Relaxed structures from a DFT study of these cases:
- a 2-atom Fe cluster on bare TiC(100)
- a single Fe adatom on bare TiC(100)
- a 3-atom Fe cluster on bare TiC(100)
- a 4-atom Fe cluster on bare TiC(100)
- a 5-atom Fe cluster on bare TiC(100)
- a 6-atom Fe cluster on bare TiC(100)

They can include metastable forms and reference structures, such as a clean host or a free molecule. Learned potentials proposed many of the starting structures, and made any amorphous part.

A slab (C52Fe6Ti52, net moment 17.7 μB), relaxed in r2SCAN+rVV10 with the first 52 atoms held:
110
Lattice="11.0156 0 0 0 11.0156 0 0 0 25" pbc="T T F"
C 0 0 2
Ti 2.118 0.424 2
C 4.237 0.847 2
Ti 6.355 1.271 2
C 8.474 1.695 2
Ti 10.592 2.118 2
C 1.695 2.542 2
Ti 3.813 2.966 2
C 5.932 3.389 2
Ti 8.05 3.813 2
C 10.168 4.237 2
Ti 1.271 4.66 2
C 3.389 5.084 2
Ti 5.508 5.508 2
C 7.626 5.932 2
Ti 9.745 6.355 2
C 0.847 6.779 2
Ti 2.966 7.202 2
C 5.084 7.626 2
Ti 7.202 8.05 2
C 9.321 8.474 2
Ti 0.424 8.897 2
C 2.542 9.321 2
Ti 4.66 9.745 2
C 6.779 10.168 2
Ti 8.897 10.592 2
Ti 0 0 4.16
C 2.118 0.424 4.16
Ti 4.237 0.847 4.16
C 6.355 1.271 4.16
Ti 8.474 1.695 4.16
C 10.592 2.118 4.16
Ti 1.695 2.542 4.16
C 3.813 2.966 4.16
Ti 5.932 3.389 4.16
C 8.05 3.813 4.16
Ti 10.168 4.237 4.16
C 1.271 4.66 4.16
Ti 3.389 5.084 4.16
C 5.508 5.508 4.16
Ti 7.626 5.932 4.16
C 9.745 6.355 4.16
Ti 0.847 6.779 4.16
C 2.966 7.202 4.16
Ti 5.084 7.626 4.16
C 7.202 8.05 4.16
Ti 9.321 8.474 4.16
C 0.424 8.897 4.16
Ti 2.542 9.321 4.16
C 4.66 9.745 4.16
Ti 6.779 10.168 4.16
C 8.897 10.592 4.16
Ti 2.118 0.424 6.285
C 4.241 0.849 6.324
Ti 6.358 1.27 6.289
C 8.474 1.691 6.319
Ti 10.582 2.111 6.281
C 1.694 2.535 6.326
Ti 3.817 2.964 6.289
C 5.931 3.393 6.346
Ti 8.045 3.814 6.296
C 10.16 4.237 6.335
Ti 1.267 4.651 6.295
C 3.399 5.082 6.289
Ti 5.505 5.505 6.294
C 7.626 5.932 6.348
Ti 9.747 6.358 6.294
C 0.837 6.781 6.289
Ti 2.97 7.212 6.295
C 5.092 7.626 6.335
Ti 7.207 8.049 6.296
C 9.322 8.47 6.346
Ti 0.42 8.899 6.289
C 2.543 9.328 6.326
Ti 4.67 9.751 6.281
C 6.779 10.172 6.319
Ti 8.895 10.593 6.289
C 11.012 11.014 6.324
Ti 3.394 5.091 8.347
Ti 0.843 6.772 8.346
Ti 11.002 0.023 8.392
Ti 4.251 0.824 8.391
Ti 8.469 1.679 8.392
Ti 1.658 2.491 8.394
Ti 5.979 3.359 8.427
Ti 10.13 4.185 8.404
Ti 7.626 5.932 8.423
Ti 5.122 7.678 8.404
Ti 9.274 8.504 8.427
Ti 2.578 9.371 8.394
Ti 6.783 10.184 8.392
C 2.119 0.424 8.495
C 6.365 1.27 8.507
C 10.582 2.106 8.504
C 8.048 3.794 8.505
C 1.246 4.628 8.488
C 2.99 7.235 8.487
C 7.204 8.069 8.505
C 4.67 9.757 8.504
C 8.887 10.594 8.507
C 3.818 2.921 8.554
C 5.536 5.532 8.646
C 9.716 6.331 8.645
C 0.418 8.942 8.553
Fe 1.69 4.857 10.31
Fe 2.547 7.006 10.31
Fe 3.638 3.34 10.379
Fe 4.663 5.405 10.42
Fe 10.591 6.457 10.42
Fe 0.598 8.524 10.379

A slab (C52Fe6Ti52, net moment 17.7 μB), relaxed in r2SCAN+rVV10 with the first 52 atoms held:
110
Lattice="11.0156 0 0 0 11.0156 0 0 0 25" pbc="T T F"
C 0 0 2
Ti 2.118 0.424 2
C 4.237 0.847 2
Ti 6.355 1.271 2
C 8.474 1.695 2
Ti 10.592 2.118 2
C 1.695 2.542 2
Ti 3.813 2.966 2
C 5.932 3.389 2
Ti 8.05 3.813 2
C 10.168 4.237 2
Ti 1.271 4.66 2
C 3.389 5.084 2
Ti 5.508 5.508 2
C 7.626 5.932 2
Ti 9.745 6.355 2
C 0.847 6.779 2
Ti 2.966 7.202 2
C 5.084 7.626 2
Ti 7.202 8.05 2
C 9.321 8.474 2
Ti 0.424 8.897 2
C 2.542 9.321 2
Ti 4.66 9.745 2
C 6.779 10.168 2
Ti 8.897 10.592 2
Ti 0 0 4.16
C 2.118 0.424 4.16
Ti 4.237 0.847 4.16
C 6.355 1.271 4.16
Ti 8.474 1.695 4.16
C 10.592 2.118 4.16
Ti 1.695 2.542 4.16
C 3.813 2.966 4.16
Ti 5.932 3.389 4.16
C 8.05 3.813 4.16
Ti 10.168 4.237 4.16
C 1.271 4.66 4.16
Ti 3.389 5.084 4.16
C 5.508 5.508 4.16
Ti 7.626 5.932 4.16
C 9.745 6.355 4.16
Ti 0.847 6.779 4.16
C 2.966 7.202 4.16
Ti 5.084 7.626 4.16
C 7.202 8.05 4.16
Ti 9.321 8.474 4.16
C 0.424 8.897 4.16
Ti 2.542 9.321 4.16
C 4.66 9.745 4.16
Ti 6.779 10.168 4.16
C 8.897 10.592 4.16
Ti 2.115 0.426 6.289
C 4.237 0.854 6.326
Ti 6.364 1.278 6.281
C 8.473 1.699 6.319
Ti 10.59 2.119 6.29
C 1.691 2.541 6.324
Ti 3.813 2.966 6.286
C 5.936 3.391 6.324
Ti 8.052 3.812 6.289
C 10.168 4.233 6.319
Ti 1.262 4.654 6.281
C 3.389 5.077 6.326
Ti 5.512 5.505 6.289
C 7.626 5.935 6.346
Ti 9.74 6.356 6.295
C 0.839 6.779 6.336
Ti 2.962 7.193 6.295
C 5.094 7.624 6.288
Ti 7.2 8.047 6.295
C 9.321 8.474 6.35
Ti 0.426 8.9 6.295
C 2.532 9.323 6.288
Ti 4.664 9.755 6.295
C 6.787 10.168 6.336
Ti 8.901 10.591 6.295
C 0 11.012 6.346
Ti 5.089 7.633 8.345
Ti 2.538 9.315 8.346
Ti 10.968 0.031 8.427
Ti 4.273 0.898 8.394
Ti 8.478 1.71 8.392
Ti 1.681 2.564 8.392
Ti 5.945 3.367 8.392
Ti 10.164 4.221 8.392
Ti 3.353 5.033 8.394
Ti 7.673 5.901 8.427
Ti 0.809 6.726 8.405
Ti 9.321 8.474 8.425
Ti 6.817 10.221 8.405
C 6.365 1.283 8.504
C 10.582 2.12 8.507
C 3.813 2.966 8.496
C 8.06 3.812 8.507
C 1.261 4.648 8.504
C 9.743 6.336 8.504
C 2.94 7.17 8.488
C 4.686 9.777 8.488
C 8.899 10.611 8.504
C 2.113 0.468 8.553
C 5.513 5.464 8.553
C 7.231 8.074 8.647
C 0.395 8.873 8.647
Fe 3.389 7.396 10.309
Fe 4.237 9.551 10.309
Fe 2.29 0.052 10.379
Fe 5.336 5.879 10.379
Fe 6.355 7.949 10.42
Fe 1.272 8.998 10.421

A slab (C52Fe6Ti52, net moment 17.6 μB), relaxed in r2SCAN+rVV10 with the first 52 atoms held:
110
Lattice="11.0156 0 0 0 11.0156 0 0 0 25" pbc="T T F"
C 0 0 2
Ti 2.118 0.424 2
C 4.237 0.847 2
Ti 6.355 1.271 2
C 8.474 1.695 2
Ti 10.592 2.118 2
C 1.695 2.542 2
Ti 3.813 2.966 2
C 5.932 3.389 2
Ti 8.05 3.813 2
C 10.168 4.237 2
Ti 1.271 4.66 2
C 3.389 5.084 2
Ti 5.508 5.508 2
C 7.626 5.932 2
Ti 9.745 6.355 2
C 0.847 6.779 2
Ti 2.966 7.202 2
C 5.084 7.626 2
Ti 7.202 8.05 2
C 9.321 8.474 2
Ti 0.424 8.897 2
C 2.542 9.321 2
Ti 4.66 9.745 2
C 6.779 10.168 2
Ti 8.897 10.592 2
Ti 0 0 4.16
C 2.118 0.424 4.16
Ti 4.237 0.847 4.16
C 6.355 1.271 4.16
Ti 8.474 1.695 4.16
C 10.592 2.118 4.16
Ti 1.695 2.542 4.16
C 3.813 2.966 4.16
Ti 5.932 3.389 4.16
C 8.05 3.813 4.16
Ti 10.168 4.237 4.16
C 1.271 4.66 4.16
Ti 3.389 5.084 4.16
C 5.508 5.508 4.16
Ti 7.626 5.932 4.16
C 9.745 6.355 4.16
Ti 0.847 6.779 4.16
C 2.966 7.202 4.16
Ti 5.084 7.626 4.16
C 7.202 8.05 4.16
Ti 9.321 8.474 4.16
C 0.424 8.897 4.16
Ti 2.542 9.321 4.16
C 4.66 9.745 4.16
Ti 6.779 10.168 4.16
C 8.897 10.592 4.16
C 0.001 0.001 6.339
Ti 2.124 0.427 6.289
C 4.235 0.849 6.319
Ti 6.351 1.272 6.29
C 8.472 1.692 6.33
Ti 10.594 2.12 6.298
C 1.696 2.549 6.334
Ti 3.812 2.966 6.292
C 5.931 3.386 6.319
Ti 8.043 3.806 6.283
C 10.175 4.233 6.336
Ti 1.274 4.661 6.286
C 3.387 5.081 6.331
Ti 5.508 5.504 6.287
C 7.617 5.926 6.327
Ti 9.748 6.34 6.295
C 0.857 6.776 6.31
Ti 2.972 7.202 6.285
C 5.087 7.627 6.329
Ti 7.19 8.05 6.289
C 9.318 8.48 6.287
Ti 0.435 8.908 6.285
C 2.544 9.326 6.329
Ti 4.661 9.747 6.291
C 6.777 10.169 6.34
Ti 8.893 10.601 6.286
Ti 9.317 8.467 8.302
Ti 0.036 0.042 8.416
Ti 4.234 0.858 8.394
Ti 8.459 1.718 8.401
Ti 1.712 2.523 8.407
Ti 5.922 3.377 8.393
Ti 10.139 4.194 8.416
Ti 3.427 5.077 8.403
Ti 7.585 5.88 8.397
Ti 0.912 6.807 8.377
Ti 5.064 7.62 8.402
Ti 2.581 9.34 8.401
Ti 6.726 10.202 8.422
C 2.125 0.435 8.509
C 6.343 1.273 8.504
C 10.595 2.117 8.506
C 3.823 2.961 8.501
C 8.042 3.801 8.508
C 5.5 5.493 8.501
C 9.72 6.33 8.471
C 2.992 7.209 8.505
C 4.654 9.753 8.505
C 1.295 4.638 8.633
C 7.18 8.04 8.585
C 0.453 8.901 8.558
C 8.889 10.627 8.585
Fe 9.828 6.556 10.332
Fe 0.962 5.331 10.389
Fe 7.912 8.112 10.373
Fe 10.923 8.61 10.39
Fe 9.022 10.121 10.413
Fe 9.457 8.256 12.15

A slab (C52Fe6Ti52, net moment 17.6 μB), relaxed in r2SCAN+rVV10 with the first 52 atoms held:
110
Lattice="11.0156 0 0 0 11.0156 0 0 0 25" pbc="T T F"
C 0 0 2
Ti 2.118 0.424 2
C 4.237 0.847 2
Ti 6.355 1.271 2
C 8.474 1.695 2
Ti 10.592 2.118 2
C 1.695 2.542 2
Ti 3.813 2.966 2
C 5.932 3.389 2
Ti 8.05 3.813 2
C 10.168 4.237 2
Ti 1.271 4.66 2
C 3.389 5.084 2
Ti 5.508 5.508 2
C 7.626 5.932 2
Ti 9.745 6.355 2
C 0.847 6.779 2
Ti 2.966 7.202 2
C 5.084 7.626 2
Ti 7.202 8.05 2
C 9.321 8.474 2
Ti 0.424 8.897 2
C 2.542 9.321 2
Ti 4.66 9.745 2
C 6.779 10.168 2
Ti 8.897 10.592 2
Ti 0 0 4.16
C 2.118 0.424 4.16
Ti 4.237 0.847 4.16
C 6.355 1.271 4.16
Ti 8.474 1.695 4.16
C 10.592 2.118 4.16
Ti 1.695 2.542 4.16
C 3.813 2.966 4.16
Ti 5.932 3.389 4.16
C 8.05 3.813 4.16
Ti 10.168 4.237 4.16
C 1.271 4.66 4.16
Ti 3.389 5.084 4.16
C 5.508 5.508 4.16
Ti 7.626 5.932 4.16
C 9.745 6.355 4.16
Ti 0.847 6.779 4.16
C 2.966 7.202 4.16
Ti 5.084 7.626 4.16
C 7.202 8.05 4.16
Ti 9.321 8.474 4.16
C 0.424 8.897 4.16
Ti 2.542 9.321 4.16
C 4.66 9.745 4.16
Ti 6.779 10.168 4.16
C 8.897 10.592 4.16
C 0.004 -0.001 6.333
Ti 2.11 0.42 6.289
C 4.231 0.844 6.291
Ti 6.371 1.274 6.295
C 8.476 1.701 6.34
Ti 10.591 2.12 6.301
C 1.693 2.543 6.34
Ti 3.8 2.978 6.283
C 5.935 3.399 6.303
Ti 8.05 3.816 6.284
C 10.16 4.237 6.335
Ti 1.267 4.665 6.29
C 3.382 5.087 6.325
Ti 5.509 5.514 6.282
C 7.63 5.928 6.331
Ti 9.744 6.353 6.294
C 0.845 6.777 6.319
Ti 2.962 7.203 6.289
C 5.084 7.628 6.325
Ti 7.208 8.05 6.288
C 9.325 8.475 6.319
Ti 0.423 8.895 6.293
C 2.541 9.321 6.339
Ti 4.661 9.731 6.283
C 6.785 10.16 6.326
Ti 8.905 10.586 6.286
Ti 4.241 0.844 8.308
Ti 8.513 1.666 8.422
Ti 1.651 2.578 8.421
Ti 5.907 3.456 8.365
Ti 10.183 4.253 8.411
Ti 3.368 5.126 8.394
Ti 7.634 5.968 8.405
Ti 0.835 6.776 8.393
Ti 5.092 7.6 8.394
Ti 9.334 8.465 8.393
Ti 2.506 9.269 8.42
Ti 6.831 10.129 8.396
Ti 10.998 11.003 8.409
C 6.369 1.246 8.473
C 10.593 2.12 8.507
C 3.806 3.008 8.547
C 1.256 4.669 8.511
C 5.504 5.533 8.5
C 9.75 6.365 8.503
C 2.957 7.197 8.505
C 7.22 8.041 8.503
C 0.423 8.888 8.505
C 8.912 10.586 8.511
C 2.1 0.421 8.612
C 4.672 9.705 8.568
C 8.069 3.831 8.656
Fe 6.063 1.339 10.324
Fe 2.823 0.603 10.405
Fe 4.135 2.623 10.389
Fe 7.31 3.486 10.405
Fe 4.655 10.219 10.393
Fe 4.506 0.991 12.121

A slab (C52Fe6Ti52, net moment 16.9 μB), relaxed in RPBE with the first 52 atoms held:
110
Lattice="11.0156 0 0 0 11.0156 0 0 0 25" pbc="T T F"
C 0 0 2
Ti 2.118 0.424 2
C 4.237 0.847 2
Ti 6.355 1.271 2
C 8.474 1.695 2
Ti 10.592 2.118 2
C 1.695 2.542 2
Ti 3.813 2.966 2
C 5.932 3.389 2
Ti 8.05 3.813 2
C 10.168 4.237 2
Ti 1.271 4.66 2
C 3.389 5.084 2
Ti 5.508 5.508 2
C 7.626 5.932 2
Ti 9.745 6.355 2
C 0.847 6.779 2
Ti 2.966 7.202 2
C 5.084 7.626 2
Ti 7.202 8.05 2
C 9.321 8.474 2
Ti 0.424 8.897 2
C 2.542 9.321 2
Ti 4.66 9.745 2
C 6.779 10.168 2
Ti 8.897 10.592 2
Ti 0 0 4.16
C 2.118 0.424 4.16
Ti 4.237 0.847 4.16
C 6.355 1.271 4.16
Ti 8.474 1.695 4.16
C 10.592 2.118 4.16
Ti 1.695 2.542 4.16
C 3.813 2.966 4.16
Ti 5.932 3.389 4.16
C 8.05 3.813 4.16
Ti 10.168 4.237 4.16
C 1.271 4.66 4.16
Ti 3.389 5.084 4.16
C 5.508 5.508 4.16
Ti 7.626 5.932 4.16
C 9.745 6.355 4.16
Ti 0.847 6.779 4.16
C 2.966 7.202 4.16
Ti 5.084 7.626 4.16
C 7.202 8.05 4.16
Ti 9.321 8.474 4.16
C 0.424 8.897 4.16
Ti 2.542 9.321 4.16
C 4.66 9.745 4.16
Ti 6.779 10.168 4.16
C 8.897 10.592 4.16
Ti 2.114 0.426 6.32
Ti 6.364 1.275 6.307
C 8.474 1.698 6.346
Ti 10.589 2.118 6.314
Ti 3.813 2.966 6.311
Ti 8.053 3.813 6.314
C 10.168 4.234 6.346
Ti 1.262 4.657 6.306
Ti 5.512 5.505 6.319
Ti 9.741 6.357 6.324
Ti 2.96 7.194 6.33
C 5.096 7.623 6.318
Ti 7.201 8.048 6.316
Ti 0.425 8.899 6.316
C 2.53 9.324 6.318
Ti 4.666 9.753 6.33
Ti 8.9 10.59 6.324
C 4.237 0.855 6.353
C 1.691 2.542 6.35
C 5.936 3.389 6.35
C 3.389 5.077 6.353
C 7.628 5.935 6.373
C 0.84 6.78 6.364
C 9.321 8.474 6.378
C 6.787 10.168 6.364
C 11.014 11.012 6.373
Ti 4.271 0.899 8.45
Ti 8.479 1.71 8.442
Ti 1.677 2.571 8.441
Ti 5.949 3.36 8.441
Ti 10.163 4.222 8.442
Ti 3.355 5.032 8.449
Ti 5.09 7.632 8.403
Ti 2.536 9.315 8.404
Ti 10.968 0.032 8.481
Ti 7.674 5.9 8.481
Ti 0.81 6.727 8.466
Ti 9.321 8.474 8.482
C 4.681 9.779 8.55
Ti 6.816 10.22 8.466
C 2.113 0.467 8.614
C 6.367 1.284 8.575
C 10.582 2.12 8.579
C 3.813 2.966 8.568
C 8.06 3.812 8.579
C 1.26 4.648 8.575
C 5.513 5.464 8.614
C 9.743 6.337 8.573
C 2.945 7.168 8.55
C 8.898 10.61 8.573
C 7.229 8.071 8.75
C 0.398 8.877 8.75
Fe 2.285 0.057 10.436
Fe 5.342 5.875 10.436
Fe 3.368 7.406 10.377
Fe 4.259 9.541 10.376
Fe 6.346 7.955 10.515
Fe 1.28 8.993 10.515

A slab (C52Fe6Ti52, net moment 16 μB), relaxed in RPBE with the first 52 atoms held:
110
Lattice="11.0156 0 0 0 11.0156 0 0 0 25" pbc="T T F"
C 0 0 2
Ti 2.118 0.424 2
C 4.237 0.847 2
Ti 6.355 1.271 2
C 8.474 1.695 2
Ti 10.592 2.118 2
C 1.695 2.542 2
Ti 3.813 2.966 2
C 5.932 3.389 2
Ti 8.05 3.813 2
C 10.168 4.237 2
Ti 1.271 4.66 2
C 3.389 5.084 2
Ti 5.508 5.508 2
C 7.626 5.932 2
Ti 9.745 6.355 2
C 0.847 6.779 2
Ti 2.966 7.202 2
C 5.084 7.626 2
Ti 7.202 8.05 2
C 9.321 8.474 2
Ti 0.424 8.897 2
C 2.542 9.321 2
Ti 4.66 9.745 2
C 6.779 10.168 2
Ti 8.897 10.592 2
Ti 0 0 4.16
C 2.118 0.424 4.16
Ti 4.237 0.847 4.16
C 6.355 1.271 4.16
Ti 8.474 1.695 4.16
C 10.592 2.118 4.16
Ti 1.695 2.542 4.16
C 3.813 2.966 4.16
Ti 5.932 3.389 4.16
C 8.05 3.813 4.16
Ti 10.168 4.237 4.16
C 1.271 4.66 4.16
Ti 3.389 5.084 4.16
C 5.508 5.508 4.16
Ti 7.626 5.932 4.16
C 9.745 6.355 4.16
Ti 0.847 6.779 4.16
C 2.966 7.202 4.16
Ti 5.084 7.626 4.16
C 7.202 8.05 4.16
Ti 9.321 8.474 4.16
C 0.424 8.897 4.16
Ti 2.542 9.321 4.16
C 4.66 9.745 4.16
Ti 6.779 10.168 4.16
C 8.897 10.592 4.16
Ti 2.123 0.426 6.315
C 4.235 0.849 6.345
Ti 6.352 1.271 6.316
Ti 10.593 2.119 6.324
Ti 3.811 2.966 6.318
C 5.931 3.386 6.344
Ti 8.043 3.807 6.311
Ti 1.272 4.661 6.313
Ti 5.507 5.505 6.315
Ti 9.747 6.342 6.328
C 0.857 6.775 6.339
Ti 2.972 7.202 6.311
Ti 7.194 8.05 6.32
C 9.319 8.48 6.319
Ti 0.433 8.907 6.316
Ti 4.663 9.747 6.315
Ti 8.895 10.6 6.316
C 0.001 0.002 6.365
C 8.472 1.692 6.355
C 1.696 2.55 6.361
C 10.174 4.231 6.362
C 3.386 5.081 6.359
C 7.618 5.926 6.355
C 5.087 7.627 6.354
C 2.545 9.326 6.351
C 6.778 10.169 6.366
Ti 4.234 0.858 8.443
Ti 5.919 3.376 8.443
Ti 0.912 6.809 8.437
Ti 9.319 8.471 8.376
Ti 2.583 9.342 8.447
Ti 0.037 0.043 8.473
Ti 8.457 1.717 8.453
Ti 1.712 2.52 8.461
Ti 10.136 4.189 8.473
Ti 3.427 5.078 8.458
Ti 7.581 5.877 8.456
C 9.724 6.326 8.532
Ti 5.063 7.62 8.453
Ti 6.724 10.202 8.475
C 2.126 0.438 8.58
C 6.341 1.274 8.574
C 10.594 2.116 8.575
C 3.821 2.962 8.573
C 8.039 3.796 8.579
C 5.497 5.493 8.571
C 2.993 7.212 8.572
C 0.461 8.906 8.616
C 4.655 9.754 8.575
C 1.288 4.641 8.724
C 7.181 8.04 8.662
C 8.887 10.625 8.669
Fe 9.824 6.561 10.382
Fe 0.925 5.3 10.466
Fe 7.896 8.106 10.464
Fe 10.92 8.64 10.459
Fe 9.012 10.14 10.512
Fe 9.448 8.243 12.211
